crystal  space group  system  functional  remark  result  lab value
SiSn  Pm-3m  at 2 GPa  LDA  -  DOS within ~0.2 eV of E_F 0.514 states/eV per atom; Fermi-surface average of v_F 14.91 10⁵ m/s  -
rutile WO2  P42/mnm  -  PBE  -  lowest ω_opt(Γ) (< 0 if imaginary) 143.0 cm⁻¹  -
cubic Cs2AuGaCl6  Fm-3m  -  PBEsol  -  ΔH_f -1.3 eV/atom  -
cubic Sr2InNbO6  Fm-3m  -  r²SCAN  -  calculated E_g (direct) 4.175 eV  -
cubic Pb2HfZrO6  Fm-3m  -  PBE  -  lowest ω_opt(Γ) (< 0 if imaginary) -167.1 cm⁻¹  -
Te2MoO9  P4/mmm  -  PBEsol+U  -  DOS within ~0.4 eV of E_F 0.174 states/eV per atom  -
ZrTi3Te4P2  -  sheet, +4.5% biaxial strain in its plane  PBEsol  -  work function 5.2 eV  -
tetragonal In2PAs  I-42d  -  PBEsol  -  atomic volume 27 Å³/atom  -
NaBiZr2O6  R3  -  r²SCAN  -  CBM effective mass 0.66 m_0  -
trigonal B2NP  P3m1  +2% biaxial strain in the (11-20) plane  PBE  -  lattice strain perpendicular to the (11-20) planes -0.685 %  -
rhombohedral InAlO3  R-3c  on the lattice of LaAlO3  PBE  -  mean nearest-neighbour distance 2.022 Å; ⟨d⟩ from the In site to its 12 NNs 2.731 Å  -
GaAlNP  R3m  at 2.5 GPa  PBEsol  without LO-TO splitting  highest Γ-point phonon frequency 551 cm⁻¹  -
W2MoReTe8  Pm  at 6 GPa  r²SCAN  -  DOS within ~0.4 eV of E_F 0.371 states/eV per atom  -
rhombohedral GaYN2  R3m  -  PBE  -  ΔH_f -0.8 eV/atom  -
orthorhombic TiVO4  Cmmm  +3% biaxial strain in the (001) plane, other dimensions held  PBE  doubtful: the average over energy may be far from the value at the Fermi level itself, and can even change the other way  DOS within ~0.2 eV of E_F 0.444 states/eV per atom  -
orthorhombic ZnIn2S4  Aem2  -  r²SCAN  -  energy relative to the I-4 ordering 11.85 meV atom⁻¹  -
orthorhombic Pd3P  Pnma  +1.6% uniaxial strain along [010]  PBEsol  -  DOS within ~0.4 eV of E_F 0.386 states/eV per atom; strain energy per atom 1.361 meV atom⁻¹; uniaxial stress (+ tensile, − compressive) 2.027 GPa  -
rhombohedral SrMgS2  R-3m  -  revPBE  -  calculated electronic band gap 2.8 eV  -
Mg2SiO4  Fd-3m  +5.4% shear strain between [001] and [110]  r2SCAN+D4  -  lowest ω_opt(Γ) (< 0 if imaginary) 205.7 cm⁻¹  -
CoO  P63/mmc  on the lattice of FeO  PBE  -  DOS within ~0.2 eV of E_F 1.198 states/eV per atom; Fermi-surface average of v_F 1.536 10⁵ m/s; largest atomic spin magnetic moment 2.337 Bohr magnetons  unstrained CoO (NaCl type, Fm-3m): ordered moment = 3.8 μB (for Co, extrapolated to 0 K)
trigonal InGa3N3Sb  P3m1  +2% biaxial strain in the (0001) plane, other dimensions held  rev-vdW-DF2  -  mean nearest-neighbour distance 2.112 Å; shortest In nearest-neighbour distance 2.265 Å; largest In–ligand distance in the first coordination shell 2.265 Å  -
monoclinic Fe3CoNi8  P2/m  +2.25% uniaxial strain along [001], other dimensions held  r²SCAN  -  DOS within ~0.4 eV of E_F 0.570 states/eV per atom; spin polarization P close to the Fermi level -48.80 %; largest atomic spin magnetic moment 3.223 Bohr magnetons  -
monoclinic GeZr2O6  C2  +1% uniaxial strain along [001]  PBE  -  CBM effective mass 0.72 m_0  -
trigonal HfZr2N3  P-3m1  +1.5% uniaxial strain along [0001]  PBE  -  DOS within ~0.2 eV of E_F 0.321 states/eV per atom; strain energy per atom 2.470 meV atom⁻¹; uniaxial stress (+ tensile, − compressive) 4.558 GPa  -